Simulation summary

At2Br5Cl (Cm) | HSE06+D3(BJ) (remark: doubtful: it relaxed to a cell whose proportions differ from the given one's by over 8%) | electron effective mass 0.67 mₑ
AsS2 (C2), sheet, 1 layer | rVV10 | electron effective mass 0.75 mₑ